First-principles data

crystal, symmetry, case, method, remark, result
V2AlC, "P63/mmc, hexagonal", Mn_Al center, RPBE on r²SCAN geometries, -, local magnetic moment on Mn 3.17 Bohr magnetons
TiB2, "P6/mmm, hexagonal", "Mn diffusion by exchange with a vacancy, on Ti's site, paired with a vacancy of Ti", RPBE on r²SCAN geometries, -, "m_Mn, lowest-energy state 2.09 Bohr magnetons"
RhSi, Pnma, "Mn migration by the interstitial mechanism, axes b < a < c", optB86b-vdW on r²SCAN geometries, -, "m_Mn, lowest-energy state 1.60 Bohr magnetons"
Ni2Al3, "P-3m1, trigonal", "Mn diffusion by exchange with a vacancy, on Ni's site, paired with a vacancy of Ni", DFT (r2SCAN), -, local magnetic moment on Mn in the transition state 3.02 Bohr magnetons; relaxation volume at the saddle point 7.5 Å³; shortest Mn–Al separation in the transition-state geometry 2.45 Å; shortest Mn–Ni separation in the transition-state geometry 2.64 Å
Mo, Im-3m, "Mn-Mn pair (Mn on Mo's site), 108-site supercell, 2.78 Å apart, on lattice sites 2.73 Å apart, sharing no host neighbours, parallel moments", DFT (r2SCAN), "the functionals find different magnetic states; this functional magnetizes the host in some of these cells, perhaps spuriously", local magnetic moment on Mn 3.42 Bohr magnetons
Cu, "Fm-3m, cubic", "substitutional Mn-Ru pair (both on Cu sites), 108-site supercell, 3.57 Å apart, on lattice sites 3.57 Å apart, sharing 4 host neighbours", DFT (r2SCAN), -, local magnetic moment on Mn 3.94 Bohr magnetons; local magnetic moment on Ru 0.12 Bohr magnetons
Ir, Fm-3m, "Mn-Mn pair (Mn on Ir's site), 108-site supercell, 4.72 Å apart, on lattice sites 4.72 Å apart, sharing 2 host neighbours, antiparallel moments", DFT (r2SCAN), -, local magnetic moment on Mn 3.54 Bohr magnetons
Ti2AlN, "P63/mmc, hexagonal", Mn_Al center, optB86b-vdW on r²SCAN geometries, -, local magnetic moment on Mn 3.05 Bohr magnetons